{"compound": "diamond cubic Si", "space_group": "Fd-3m", "system": "Ga on Si's site next to interstitial Fe, charge +1, spin 2, about Cs symmetry, nucleus: Si with 4 Si at 2.36 to 2.40 Å and 1 Fe at 2.89 Å, 2.89 Å from the atom with the most spin, mean of 2 alike", "method": "DD-PBE0 on HSE06 geometries", "remark": "the isotropic part lacks core polarization", "isotropic ²⁹Si hyperfine parameter A_iso [MHz]": -5.40, "b(²⁹Si) (A∥ = a + 2b) [MHz]": -0.50}
{"compound": "bulk Ru", "space_group": "P63/mmc", "system": "etch reaction Ru(s) + 2 HCl(g) + CO(g) → RuCl2(CO)(g) + H2(g)", "method": "rev-vdW-DF2//r2SCAN+rVV10", "remark": "only r2SCAN+rVV10 has a lab check's verdict; another spin state is close in energy", "energy of the overall reaction per atom removed [eV]": 1.49}
{"compound": "4H-carborundum", "space_group": "P6_3mc", "system": "substitutional B on the C site, 4H polytype, charge -1, on the C site with 4 Si at 1.89 Å, atom: B with 4 Si at 1.91 Å, part of the defect", "method": "r2SCAN ΔSCF", "remark": "such values missed their lab check, which had only other elements", "B 1s XPS chemical shift vs. B on the Si site (q = -1) [eV]": -3.98, "initial-state component of the B 1s XPS chemical shift, referenced to boron substituting for silicon in the -1 charge state [eV]": -3.76, "final-state relaxation contribution to the B 1s BE shift (reference: B on the Si sublattice at charge -1) [eV]": -0.22}
{"compound": "cobalt monoaluminide", "space_group": "Pm-3m", "system": "freestanding 1.2 nm thick membrane with (110) surface orientation, made, 6-atomic-layer slab, ordered Cl adsorption on the top side at a coverage of 8.9 × 10¹⁴ atoms/cm²", "method": "RPBE on rescaled PBEsol geometries", "remark": "this method missed its lab check on elements' work functions", "(Φ_top + Φ_bottom)/2 [eV]": 4.84}